Calculated properties

Sr₂PtGaGe₂ (P3m1) by r2SCAN+rVV10 => spin polarisation of the current, negative for the minority spin 0.0 %, root-mean-square Fermi velocity 7.02 10⁵ m/s, lowest plasma frequency of any direction 0.92 eV, resistivity times mean free path 33.1 10⁻¹⁶ Ω m², resistivity times mean free path, along the best axis 23.5 10⁻¹⁶ Ω m², resistivity times mean free path, along the worst axis 178.1 10⁻¹⁶ Ω m²
LiIn₂Se₃I (Cm) by r2SCAN+rVV10 => net magnetic moment 0.00 μB per atom
Li7VN4 (P42/nmc) by DFT (r2SCAN) => density 2.37 g/cm³, energy above competing phases 8 meV/atom, cohesive energy 3.82 eV/atom [measured: Li7VN4 (fluorite superstructure, P-43n): density = 2.33 g/cm³ (X-ray diffraction)]
MgGa(CN₂)N (P3m1) by DFT (r2SCAN) => hole mass in the heaviest direction 3.67 mₑ, holes' distance to the next band at their edge 0.00 eV, least vertical distance from the electrons' band to the next, near its edge 2.73 eV, holes' least distance to the next band, among the states near their edge 0.00 eV
RaSrBi (I4/mmm) by r2SCAN+rVV10 => net magnetic moment 0.00 μB per atom
Ba₂AlNbO₆ (Fm3̄m), temperature: 600, bands: hse06, doping: 21 by Boltzmann transport at a constant relaxation time (r2SCAN's bands fitted to HSE06's, with spin-orbit coupling) => Seebeck coefficient with 10²¹ electrons per cm³ at 600 K from the bands alone -184 μV/K, conductivity mass with 10²¹ electrons per cm³ at 600 K 1.42 mₑ, complexity factor with 10²¹ electrons per cm³ at 600 K 5.0, peak power factor with electrons at 600 K for 10 fs 66.8 μW/(cm K²), peak power factor with electrons at 600 K for 10 fs along the best axis 66.8 μW/(cm K²), ratio of the best axis's peak power factor with electrons at 600 K to the worst axis's at that doping 1.0
Lu2B (P-3m1) by DFT (r2SCAN) => net magnetic moment 0.00 μB per atom
CsGaSe2 (C2/c) by DFT (r2SCAN) => formation energy -1.16 eV per atom
WO₂Cl₂ (Fmm2) by r2SCAN+D4 => volume 20.9 Å³ per atom
CaPdAl (Cmcm) by phonons alone in r2SCAN, at 300 K => mean free path of electrons at 300 K in r2SCAN 9.9 nm
Li₂CuSn (F4̄3m) by DFT (r2SCAN) => phonon-limited resistivity at 300 K along the best direction in r2SCAN 7.37 μΩ cm, ratio of the highest to the lowest resistivity by direction in r2SCAN 1, phonon-limited resistivity at 77 K by Ziman's formula 1.13 μΩ cm, rise of the phonon-limited resistivity with temperature at 300 K in r2SCAN 0.376 % per K, Drude lifetime of the electrons at 300 K in r2SCAN 14.2 fs, plasma energy in r2SCAN 6.83 eV
Li₂CdAl (F4̄3m), ISPIN = 1 by DFT (r2SCAN) => density 3.76 g/cm³, cohesive energy 2.19 eV/atom, states at Fermi level 0.241 per eV per atom